Formula  Space group  Case  Method  Remark  Maximum zone-center phonon frequency (no LO-TO splitting) [1/cm]
D022 VPd₃  I4/mmm, tetragonal  shear strain of +1.5% between the [100] and [001] directions  DFT-PBEsol  without LO-TO splitting  223
Sc₂Se  P4/nmm, tetragonal  cell parameters taken from Sc₂S  DFT-PBEsol  without LO-TO splitting  295
GdCuO₂  P6₃/mmc, hexagonal  at a pressure of 3 GPa  DFT-HSE06  without LO-TO splitting  743
MoPt4  I4/m  -  PET-OMat-S (machine-learned potential)  without LO-TO splitting  166